Compound	Space group	Method	Remark	Result
Ca3 Fe3 N5	P-1	r2SCAN	-	largest site-resolved magnetic moment 3.00 μB; J<sub>s</sub> 0.00 T
O8 Si2 V3	P2<sub>1</sub>/c	HSE06	-	largest site-resolved magnetic moment 2.22 μB; J<sub>s</sub> 0.00 T; ferromagnetic stabilization energy relative to the lowest competing magnetic order -14 meV per magnetic atom
Mn6Fe7	I4/mmm	r2SCAN	-	largest site-resolved magnetic moment 3.81 μB; J<sub>s</sub> 0.00 T; Fermi-level spin polarization magnitude 0.00 %
Sc3B4	Immm	r2SCAN+rVV10	-	largest site-resolved magnetic moment 0.20 μB; J<sub>s</sub> 0.12 T; Fermi-level spin polarization magnitude 41 %; ferromagnetic stabilization energy relative to the lowest competing magnetic order 13 meV per magnetic atom
Ag1 Ca2 Sr1	Cmcm	r2SCAN	the magnetic order is undecided	largest site-resolved magnetic moment 0.02 μB; J<sub>s</sub> 0.02 T; Fermi-level spin polarization magnitude 5 %
B1 Fe5 Sn2	I4/mcm	r2SCAN	-	largest site-resolved magnetic moment 2.59 μB; J<sub>s</sub> 1.32 T; Fermi-level spin polarization magnitude 46 %; ferromagnetic stabilization energy relative to the lowest competing magnetic order 15 meV per magnetic atom
Mn1 Ni7 S16	R-3	r2SCAN	the magnetic order is undecided	largest site-resolved magnetic moment 4.12 μB; J<sub>s</sub> 0.03 T
Al36 Rh1 Ti36 Zr35	R-3m	r2SCAN	the magnetic order is undecided	largest site-resolved magnetic moment 0.14 μB; J<sub>s</sub> 0.00 T; Fermi-level spin polarization magnitude 0.00 %
Fe4 Ni3	P-1	r2SCAN+rVV10	-	largest site-resolved magnetic moment 2.92 μB; J<sub>s</sub> 1.98 T; Fermi-level spin polarization magnitude 60 %; ferromagnetic stabilization energy relative to the lowest competing magnetic order 51 meV per magnetic atom
Sb3 Y4	I-43d	r2SCAN	-	largest site-resolved magnetic moment 0.31 μB; J<sub>s</sub> 0.16 T; Fermi-level spin polarization magnitude 28 %; ferromagnetic stabilization energy relative to the lowest competing magnetic order 12 meV per magnetic atom
Ce2 Ge3 Rh1	Pmm2	r2SCAN	-	largest site-resolved magnetic moment 0.90 μB; J<sub>s</sub> 0.08 T; Fermi-level spin polarization magnitude 19 %; ferromagnetic stabilization energy relative to the lowest competing magnetic order -24 meV per magnetic atom
Pb8CrTi7O24	Pm-3m	HSE06	-	largest site-resolved magnetic moment 1.71 μB; J<sub>s</sub> 0.00 T